With r2SCAN+rVV10, we obtain for one Ne atom in SiO2 (amorphous) (static geometry at the minimum-energy site of one simulation cell, centre 2.82 Å from the closest atom of the guest-free glass, closest contact Ne···O = 2.84 Å) (remark: a learned potential made the glass) a net Bader charge of the neon atom of -0.02 e, a maximum atomic displacement of the glass of 0.02 angstrom and a distortion energy of the glass matrix of 0.00 eV. Calculations on an O atom (bonded to 3 Ga at 1.86 to 2.00 Å) in a-Ga2O3 (pristine structure from quench run 4) with r2SCAN (remark: such values missed their lab check; a learned potential made the glass) yield a ¹⁷O C_Q of 5.18 MHz and an electric-field-gradient (EFG) asymmetry η of 0.59. Calculations on the third transition state in the aqueous cleavage of the Ge-N bond of Ge(OH)3-NH2 (a cluster model of the oxidised surface of a nitride of Ge) by HF2⁻ (3 further explicit waters, etchant at 1 mol/L, associative path; at this point: Ge-N breaks) with B3LYP-D4/C-PCM yield a r(Ge–N_leaving) of 2.947 angstrom and a magnitude of the imaginary wavenumber of 110 cm-1. With optB88-vdW//r2SCAN+rVV10, we obtain for the reaction N-H* + HfCl4 → N-HfCl3* + HCl on (111) face of TiN with a complete NH adlayer in the bulk-continuation nitrogen sites (0.93 nm² surface unit cell) (remark: not checked against measurements) a ΔE_rxn (separated reactants → adsorbed products) of -1.57 eV, a reaction energy from the separated reactants to the separated products of -1.11 eV and a desorption energy E_des of the gas-phase product of 0.46 eV. With r2SCAN, we obtain for a Ga atom (bonded to 5 O at 1.82 to 2.16 Å) in amorphous oxide of Ga and Zn in the atomic ratio 2:1 (pristine structure from quench run 1) (remark: such values missed their lab check; a learned potential made the glass; the sign means little, as η is near 1) a ⁷¹Ga quadrupole coupling constant (C_Q) of -21.3 MHz and an electric-field-gradient (EFG) asymmetry η of 0.94. Calculations on gaseous Zn(OiPr) (name: isopropoxozinc) with ωB97M-V without VV10//ωB97X-D3(BJ) (remark: not checked against measurements) yield an average static electronic dipole polarizability of 11.5 Å³. Calculations on the reaction N-H* + MoCl5 → N-MoCl4* + HCl at a full inhibitor layer of acetic acid (bound by AcOH + NH2* → C2H3O2* + NH3; 4.3 per nm²) on a-Si3N4 surface bearing 4.3 NH2 groups and 4.3 NH groups per nm² (1.16 nm² surface unit cell, gas-phase pressure of 10 Pa) with transition-state theory on HSE06-D3(BJ)//r2SCAN+rVV10 (remark: not checked against measurements; its edge-sharing tetrahedra may be unusually reactive; one patch of a glass that a learned potential made; the by-product is still bonded; the slab has a lower form; with estimated vibrations) yield an Arrhenius activation energy for desorption of the gaseous product at 400 °C of 0.47 eV and a log10 of the desorption rate constant of the gaseous product in s⁻¹ at 400 °C of 12.5. Calculations on the reaction Ti(NMe2)4 → C8H23N4Ti* + H* (by C-H scission; Ti(NMe2)4 = tetrakis(dimethylamido)titanium) at a full inhibitor layer of acetylacetone (enol) (bound by Hacac → C5H7O2* + ½ H2; 2.5 per nm²) on clean Ru(0001) (1.57 nm² surface unit cell) with r2SCAN+rVV10 (remark: the inhibitors move aside, over an unknown barrier) yield a reacting C–H bond distance at the saddle point of 1.65 angstrom, a reacting H–Ru bond distance at the saddle point of 2.11 angstrom and a reacting C–Ru bond distance at the saddle point of 3.04 angstrom. Calculations on a free-standing (001) film of 6 cation layers cut from polar orthorhombic (Pca21) Hf0.5Zr0.5O2 (polar axis c, Hf and Zr in alternate planes, with 1 × (F⁻ added on the positive face and H⁺ added on the negative face) per 26 Å² cell) with r2SCAN+rVV10 (remark: not checked against measurements; rough, as the bare film leaves this phase) yield a HF uptake energy of the bare film, normalised to the number of charge pairs placed on its faces (negative if favourable) of -1.738 eV. Calculations on Zr(NMe2)4 adsorbed on 4H-SiC(0001), with one OH on each top Si atom (coverage 1.02 per nm², reacted: ZrC8H26N4 (with H2 from the surface, on O)) with ωB97M-V//r2SCAN+rVV10 (remark: not checked against measurements; an idealized termination; other products may be lower) yield a reactive adsorption energy from the gas (negative if exothermic) of -2.98 eV. With RPBE//rev-vdW-DF2, we obtain for the reaction Ni(CH2CHCH2)* → Ni(CH2CCH2)* + H* on Si-terminated NiSi2(111) (remark: the barrier may be too low, as DFT didn't follow the whole path) an activation barrier relative to the adsorbed reactant of 1.71 eV. With transition-state theory on HSE06-D3(BJ)//r2SCAN+rVV10, we obtain for the reaction O-H* + HfCp2Cl2 → O-Hf(C5H5)Cl2* + CpH (HfCp2Cl2 = dichlorobis(cyclopentadienyl)hafnium) on W native oxide, modeled as a-WO3 with 4.1 OH/nm² (1.46 nm² surface unit cell, gas-phase pressure of 10 Pa) (remark: r2SCAN+rVV10 missed its lab check on sticking probabilities; a lower path may exist; one patch of a glass that a learned potential made; with estimated vibrations) a log10 of the rate constant from the adsorbed state in s⁻¹ at 250 °C of -1.3. With transition-state theory on rev-vdW-DF2//r2SCAN+rVV10, we obtain for the reaction O-H* + HfCp2Me2 → O-Hf(C5H5)2Me* + CH4 (HfCp2Me2 = bis(cyclopentadienyl)dimethylhafnium) at a full inhibitor layer of (dimethylamino)trimethylsilane (bound by SiMe3(NMe2) + H* → SiC3H9* + C2H7N; 2.5 per nm²), less one molecule per cell, on amorphous HfO2 surface bearing 6.7 OH groups per nm² (1.19 nm² surface unit cell, gas-phase pressure of 10 Pa) (remark: not checked against measurements; one patch of a glass that a learned potential made; with estimated vibrations) a log10 of the net rate per site in s⁻¹ at 150 °C, ignoring competing reactions of -6.2, a log10 of the net rate per site in s⁻¹ at 250 °C, ignoring competing reactions of -5.5 and a log10 of the net rate per site in s⁻¹ at 350 °C, ignoring competing reactions of -5.0. With harmonic transition-state theory on RPBE//rev-vdW-DF2, we obtain for the reaction of adsorbed cyclo[C(CHCH3)CHCHCHCHCH] with adsorbed O to adsorbed cyclo[C(CHCH2)CHCHCHCHCH] and OH on Mo(110) a common logarithm of the rate constant of the forward reaction in s⁻¹ per site, at 200 °C and unit coverages of 1.4, a common logarithm of the rate constant of the forward reaction in s⁻¹ per site, at 300 °C and unit coverages of 3.4, a common logarithm of the rate constant of the forward reaction in s⁻¹ per site, at 400 °C and unit coverages of 4.8 and a log10 of the backward rate constant in site⁻¹ s⁻¹ at 300 °C and unit coverages of 8.0. Calculations on the gas-phase dissociative electron attachment e⁻ + SiI(NMe2) → SiI + NMe2⁻ with ωB97M-V//ωB97X-D3(BJ) (remark: not checked against measurements) yield a thermochemical threshold E_th(0 K) of 3.49 eV. With r2SCAN, we obtain for the N_{C} defect in cubic diamond (carbon) (electrically neutral, paramagnetic with 1 unpaired e⁻) a N–C distance to the 3 nearest C neighbors of 1.47 angstrom, a k_stretch(N–C) for the 3 nearest C atoms of 14.8 eV/Å², a N–C distance (4th nearest C atom) of 2.04 angstrom and a bond-stretching force constant k between N and its 4th closest C atom of 6.5 eV/Å².